First-principles data

Compound & Space group & Theory & Remark & Mixing energy relative to Al$_{2}$GaB$_{3}$N$_{3}$P$_{3}$ and In$_{2}$GaB$_{3}$N$_{3}$P$_{3}$ in the P31m structure [meV atom⁻¹] \\
\hline
trigonal AlInGaB$_{3}$N$_{3}$P$_{3}$ & P3 & BLYP & doubtful: it includes the strain energy of another functional's geometry & -6.342 \\